Computed values

compound & case & functional & remark & barrier height ΔE‡ relative to the infinitely separated molecule and glass [eV] & Ea (from the molecule's lowest state next to the bond) [eV] \\
\hline
a-SiO2 with OH:Si = 1:6 (Si36O75H6 cell) & reaction Si-OH + H2S → Si-SH + H2O of one molecule with one Si-OH bond, at one 1.61 Å bond picked for a low transition state, with the attacked Si bonded to 4 O, and the leaving O to 1 H and 1 Si at an angle of 125° to the bond & r²SCAN on r²SCAN+rVV10 geometries & barely checked against measurements; the glass is a bond-switching model; probably about 0.2 eV too low, to judge by coupled cluster on molecules; the highest of 2 saddles & 1.57 & 1.68 \\